GGA-PBEsol predicts that YLaO₃ (P3m1) (-2.25% biaxial strain in the (0001) plane) (remark: without LO-TO splitting) has a top zone-centre optical mode of 491 cm-1.
HSE12s predicts that Cu₂O (Pn3̄m) has a theoretical energy band gap of 2.31 eV. In the lab, it shows a band gap of 2.1 eV (direct).
r²SCAN predicts that ZnMg₄O₅ (Immm) (-3% biaxial strain in the (010) plane) has a volume per atom of 9.0 A^3/atom.
HSE gives CdMgTe₂ (P4̄m2) (remark: doubtful: it includes the strain energy of another functional's geometry) a formation energy referenced to the F4̄3m phases of CdTe and MgTe of 1.439 meV/atom.
optB88-vdW gives 1T-SiTe₂ (+2% uniaxial strain along [11-20]) a volume per atom of 29.4 A^3/atom.
rSCAN predicts that SnPtTi₆ (Pm3̄) has a volume per atom of 16.7 A^3/atom.
HSE gives GaIrNbLi (F4̄3m) a theoretical direct band gap of 1.752 eV.
r2SCAN+SOC predicts that AgPtTi (I4mm) has a DOS within ~0.2 eV of EF of 0.460 states/eV per atom.
GGA-PBEsol predicts that SnAl₂Se (I4̄2d) has an elastic modulus C33 of 74.02 GPa, an elastic modulus C44 of 30.98 GPa, a Poisson's ratio νH in the Hill approximation of 0.295, a longitudinal sound speed in the polycrystalline material of 4.594 km s⁻¹, a S-wave velocity of the polycrystalline material of 2.478 km s⁻¹ and a Debye temperature from elastic constants of 275.6 K.
EV93 gives Ac₄SeS₃Cl₄ (P4̄3m) an average ε∞ of 4.394, a direction-averaged n(0) of 2.096 and a linear birefringence (e-ray index minus o-ray index) of 0.000.
rev-vdW-DF2 predicts that Al₂Mg₂Se₅ (P3̄m1) has an E_form of -1.06 eV per atom.
BEEF-vdW gives Ag2ZnSn (Cmmm) (remark: without LO-TO splitting) a top zone-centre optical mode of 139 cm-1.
SevenNet-0 (machine-learned potential) gives Pd₃Ca₂Ge (R3̄m) an E_form of -0.81 eV per atom.
r2SCAN+D3(BJ)-ATM predicts that InAlBAs3 (Pmn21) (on the lattice of InAlBP3) has a theoretical energy band gap of 0.36 eV.
r²SCAN predicts that Hf₃C₂ (R3m) has a volume per atom of 15.0 A^3/atom.
PBEsol0 gives In2GaN3 (P-3m1) (+1.5% uniaxial strain along [0001]) a theoretical energy band gap of 2.03 eV.